Crystal	Symmetry	Case	Method	Remark	Result	measured
monoclinic Hf4Se5S3	Pm	-	AK13	-	hole effective mass m_h* harmonically averaged over directions 0.400 m_0	-
rhombohedral yttrium scandium aluminum oxide (Y2ScAlO6)	R-3	-	DFT (r2SCAN)	-	hole effective mass m_h* harmonically averaged over directions 0.994 m_0	-
monoclinic Sr4TeSeH4	P2/m	-	DFT (r2SCAN)	doubtful	hole effective mass m_h* harmonically averaged over directions 0.794 m_0	-
rhombohedral In2TeS	R3m	2D slab, 1-layer	rVV10	-	hole effective mass m_h* harmonically averaged over directions 0.206 m_0	-
triclinic Y2Ga2I5Cl3	P1	-	r²SCAN+rVV10	-	hole effective mass m_h* harmonically averaged over directions 0.761 m_0; shear modulus (VRH average) 5.97 GPa; Young's modulus (Voigt–Reuss–Hill average) 15.25 GPa; maximum phonon frequency at Γ (simulation cell) 284.9 cm-1; ΔE_mix vs. C2/m YGaI4 and C2/m YGaCl4 6.107 meV atom⁻¹; Poisson's ratio from the Hill-averaged bulk and shear moduli 0.278	-
monoclinic magnesium vanadium iodide (MgVI4)	P2/m	2D slab, 1-layer	r²SCAN+D3(BJ)	-	hole effective mass m_h* harmonically averaged over directions 2.858 m_0; maximum local spin moment 2.798 μ_B	-
La2PbSnO6	R3	-	hybrid DFT (HSE06)	-	hole effective mass m_h* harmonically averaged over directions 1.850 m_0	-
orthorhombic Zn2Cd2SSe2Te	Amm2	-	TASK	-	hole effective mass m_h* harmonically averaged over directions 0.322 m_0	-
orthorhombic carborundum (SiC)	Cmc2_1	-	DFT (r2SCAN)	-	hole effective mass m_h* harmonically averaged over directions 0.599 m_0	SiC (6H, P63mc): hole mass = 1 m_e
triclinic strontium calcium silver oxide (SrCaAg2O4)	P-1	-	DFT (LDA)	-	hole effective mass m_h* harmonically averaged over directions 0.707 m_0	-
monoclinic magnesium mercury oxide (Mg5HgO6)	C2/m	-	r²SCAN+D3(BJ)	doubtful	hole effective mass m_h* harmonically averaged over directions 2.375 m_0	-
tetragonal BaPbCa2SbBiS	I4mm	-	TASK	-	hole effective mass m_h* harmonically averaged over directions 0.390 m_0	-